Computed values

Zn₃Rh₄La₂ [R3̄m, #166]
functional: r²SCAN
B0: 116 GPa

AlPtMn [P6₃/mmc, #194]
functional: r²SCAN
B0: 153 GPa

Al₃Cu₇Ca₂ [P2/m, #10]
functional: r²SCAN
B0: 96 GPa

Ti₆Ba₂O₁₃ [C2/m, #12]
functional: r²SCAN+U
B0: 137 GPa